Simulation summary

1. ordered Hf0.5Zr0.5O2 (space group Pc): LDA hole mass (harmonic mean over directions) 1.917 m_e
2. Fe2Co2Ni (space group R3m): PBEsol (remark: doubtful) density of states within about 0.2 eV of the Fermi level 1.084 states/eV per atom
3. ordered MgSe0.5Te0.5 (space group R3m): PBEsol volume 29.6 Å³/atom
4. Li2SO4 (space group Cmcm): PBE hole mass (harmonic mean over directions) 2.290 m_e
5. epsilon-Fe3Ge: PBEsol (remark: doubtful: it includes the strain energy of another functional's geometry) formation energy -0.12 eV/atom
6. L10 NiFe: LDA (remark: doubtful: it includes the strain energy of another functional's geometry) energy relative to the P4/nmm structure -40.24 meV/atom
7. GeSi3O8 (space group P2/m): r2SCAN volume 8.2 Å³/atom
8. SnReS2Se2 (space group P3m1): rev-vdW-DF2 (remark: doubtful: it includes the strain energy of another functional's geometry) formation energy -0.14 eV/atom
9. LiSb2NbO6 (space group P4mm): GW (G0W0 from PBE) theoretical smallest direct gap 1.808 eV
10. LaYAlGaO6 (space group R3): PBE0@PBE theoretical smallest direct gap 6.988 eV
11. HfO2 (space group P42/nmc), -0.8% uniaxial strain along [100]: r2SCAN lattice constant c 5.207 Å, density 10.53 g/cm³, mean distance to the nearest neighbour 2.056 Å, shortest distance from O to its first shell of neighbours 2.052 Å, longest distance from O to its first shell of neighbours 2.063 Å, mean transverse strain 0.285 % [experiment: unstrained HfO2 (tetragonal, P42/nmc): density 10.01 g/cm³ (theoretical density)]
12. ZrGa2-type TiAl2: PBEsol (remark: without LO-TO splitting) highest zone-center phonon 364 cm-1
13. GaSb2BBi4 (space group P3m1): PET-OMat-S (machine-learned potential) (remark: without LO-TO splitting) highest zone-center phonon 395 cm-1
14. TiTaRu2 (space group P4/mmm): PET-OMat-S (machine-learned potential) formation energy -0.53 eV/atom
15. RuCoNi2Si8 (space group P4mm), -1.5% biaxial strain in the (100) plane: PET-OMat-S (machine-learned potential) volume 13.5 Å³/atom
16. CoCuSn2 (space group P-3m1), -1% biaxial strain in the (11-20) plane: r2SCAN density of states within about 0.2 eV of the Fermi level 0.592 states/eV per atom, mean Fermi velocity 5.854 10⁵ m/s, energy relative to the unstrained cell 1.834 meV/atom, mean in-plane stress, positive in tension -1.586 GPa
17. Ba3SnTi2O9 (space group P4/mmm), at p = 15 GPa: GLLB-SC theoretical smallest direct gap 4.063 eV
18. RbAgIn2Br8 (space group P-1), at 2 GPa: PBEsol volume 28.3 Å³/atom
19. SrCaHf2O6 (space group Fm-3m): AM05 theoretical smallest direct gap 3.622 eV
20. GeZrCSn (space group P3m1): LDA density of states within about 0.2 eV of the Fermi level 0.651 states/eV per atom
21. CdHgTe2 (space group P3m1), -1% uniaxial strain along [11-20]: Stillinger-Weber (force field) (remark: without LO-TO splitting) highest zone-center phonon 199 cm-1
22. MgGeN2 (space group P3m1): LDA volume 11.6 Å³/atom
23. ordered Sn2.5Ge0.5C2 (space group R3m): PBEsol density 6.556 g/cm³, mean distance to the nearest neighbour 2.233 Å, lattice constant a 3.522 Å, lattice constant c 50.53 Å, mean distance from the Sn site to its first shell of neighbours 2.173 Å
24. AuBiO2 (space group P4mm): PBE (remark: without LO-TO splitting) highest zone-center phonon 359 cm-1